compound, symmetry, method, remark, ΔE_f [eV/atom]
CGe3Si2, No. 8, PET-OMAD-S (machine-learned potential), -, 0.23
CuIn2Sb2, No. 14, OFR2, doubtful: it includes the strain energy of another functional's geometry, 0.01
BiBrO2Sr, No. 11, r2SCAN, -, -2.16
AsAu2Pd10Sb, No. 139, rMS-RPBEl, doubtful: it includes the strain energy of another functional's geometry, -0.26